CrMo3Ru2 (R-3m) by HSE -> theoretical energy band gap 0.00 eV